Simulation summary

At the RPBE//r2SCAN+rVV10 level, the etch step (*Si)2SiF2 + Br(g) → (*Si)SiBrF2 + *Si• (Br• breaking the Si-Si back bond; once the site has reacted with 1 F2) on Si(100)-(2×1) surface with every surface dimer terminated by one F per atom (A = 1.18 nm² per surface cell) (remark: not checked against measurements; without the halogen atom's spin-orbit coupling) shows a reaction energy ΔE = E(product) − E(separated reactants), most favorable site found of -0.98 eV.
At the rev-vdW-DF2 level, the dissociation of adsorbed SiI3CH2CHCH2 into adsorbed SiI2CH2CHCH2 and I on Ni/Si-terminated NiSi(010) (b < a < c setting) (remark: not checked against measurements) shows a ΔE of reaction with adsorbates at infinite separation of -1.62 eV.
According to r2SCAN+rVV10//rev-vdW-DF2, the dissociation of cyclo[C(CH3)(SiH2)CHCHCHCH]* into cyclo[C(CH3)(SiH)CHCHCHCH]* and H* on Sc/Si-terminated ScSi(010) (c < a < b setting) (remark: not checked against measurements) has a ΔE of reaction with adsorbates at infinite separation of -0.09 eV.
At the r2SCAN on r2SCAN+rVV10 geometries level, the reaction Ge-Ge + HF → Ge-F + H-Ge of one molecule with one Ge-Ge bond in amorphous GeSe (at one 2.5 Å bond picked as typical, with the attacked Ge bonded to 2 Se and 2 Ge, and the leaving Ge to 2 Se and 2 Ge at angles of 92°, 99° and 144° to the bond) (remark: the same calculation in r2SCAN+rVV10 missed its lab check on reaction energies; a learned potential made the glass) shows a ΔE_rxn (vs. free molecule + empty glass, negative = favourable) of 0.54 eV.
At the r2SCAN+rVV10 level, the etch step (*Ge)(*Si)GeCl2 → the surface without it + GeCl2(g) (GeCl2 leaving; once the site has reacted with 1 HCl) on Cl/Si0.5Ge0.5(100)-(2×1) at a coverage of one Cl on each dimer atom (at the Ge that starts bonded to Cl at 2.17, Cl at 2.18, Si at 2.41 and Ge at 2.45 Å, whose 2.41 Å bond breaks, whose 2.45 Å bond breaks, 1.22 nm² cell) (remark: this method missed its lab check on desorption; includes the strain of a crowded layer; one random arrangement of the alloy) shows a ΔE_rxn (to separated products) of 1.92 eV and an energy required to desorb the volatile reaction product of 0.61 eV.
According to rev-vdW-DF2, the reaction Mo((CH3)3CN)2(N(CH3)2)2* → Mo(CH3C(CH2)(CH3)N)((CH3)3CN)(N(CH3)2)2* + H* on Si-terminated Mo3Si(110) (remark: this method puts whole depositions too far uphill) has a ΔE of reaction with adsorbates at infinite separation of 0.00 eV.
At the optB88-vdW//rev-vdW-DF2 level, the reaction Al(N(CH3)2)I* → AlI* + N(CH3)2* on Al/Cu-terminated η2-CuAl(001) (axes b < c < a) (remark: this method puts whole depositions too far uphill) shows a ΔE of reaction with adsorbates at infinite separation of 0.48 eV.
At the RPBE//rev-vdW-DF2 level, CH3OH* dissociation into CH3* and OH* on Cl-precovered Rh(211) (5.6 Cl/nm²) (lateral cell area: 1.07 nm²) (remark: not checked against measurements) shows a ΔE of reaction with adsorbates at infinite separation of 0.41 eV.
At the RPBE//r2SCAN+rVV10 level, the reaction N-SiH(NMe2)2* + NH2 → N-SiH(NMe2)(NMeCH2)* + NH3 (hydrogen abstraction by a radical; following N-H* + SiH(NMe2)3 → N-SiH(NMe2)2* + HNMe2; the grafted Si is bonded to one NH of the surface) on NH2/NH-terminated β-Si3N4(0001) (6.0 and 6.0 nm⁻², respectively) (lateral cell size 1.50 nm²) (remark: not checked against measurements) shows a reaction energy from separated reactants to separated products of -0.80 eV, a reaction energy ΔE from non-interacting reactants to adsorbed products, desorption not included of -0.81 eV and an energy cost of releasing the product molecule from the surface into the gas phase of 0.01 eV.
At the rev-vdW-DF2 level, the reaction MoCp2* → Mo(cyclo[CCHCHCHCH])(Cp)* + H* on Mo(111) (remark: this method puts whole depositions too far uphill; an adsorbate's ring lies on the surface, and has nearly left its metal) shows a ΔE of reaction with adsorbates at infinite separation of -0.33 eV.
At the RPBE//r2SCAN+rVV10 level, the reaction SiCl3* + H* → SiCl2* + HCl(g) (elimination from an adsorbed fragment; the group's Cl leaves with the other site's H, and its Si atom bonds to that site) at the two atoms of one dimer (Ge-SiCl3 and Ge-H) on otherwise H-terminated Ge(001)-(2×1) (lateral cell area of 2.56 nm²) (remark: not checked against measurements) shows a ΔE_rxn (separated products) of 1.56 eV, a reaction energy with products still adsorbed of 1.68 eV and an E_des (product) of -0.12 eV.
According to RPBE//rev-vdW-DF2, CCHCHCHCC* → CCCHCHCC* + H* on Ir(100) (remark: not checked against measurements) has a ΔE of reaction with adsorbates at infinite separation of -0.27 eV.
At the r2SCAN+rVV10 level, the reaction Si-O + NH3 → Si-NH2 + H-O of one molecule with one Si-O bond in a-SiO2 with a low mass density (on average for 3 bonds taken as representative) (remark: this method missed its lab check on reaction energies; the glass is a bond-switching model) shows a ΔE_rxn (vs. free molecule + empty glass, negative = favourable) of 0.87 eV.
According to optB88-vdW//rev-vdW-DF2, the elementary step SiH3I* → SiH2I* + H* at the Co/Si-terminated (110) surface of CoSi2 (remark: not checked against measurements) has a ΔE of reaction with adsorbates at infinite separation of -0.12 eV.
According to r2SCAN+rVV10, the reaction Ti(NMe2)4 → Ti(NMe2)3* + NMe2* (dissociative adsorption) on bare RuO2(110) (1.18 nm² cell) (remark: not checked against measurements; other bonds change too; r2SCAN+rVV10's magnetism here may be an artefact) has an energy change on going from the separated reactants to the product of -3.48 eV.
According to optB88-vdW//rev-vdW-DF2, the reaction Al(dmap)* → Al* + dmap* on Al/Cu-terminated θ-CuAl2(101) (dmap: 1-dimethylamino-2-propoxide) (remark: this method puts whole depositions too far uphill) has a ΔE of reaction with adsorbates at infinite separation of 0.34 eV.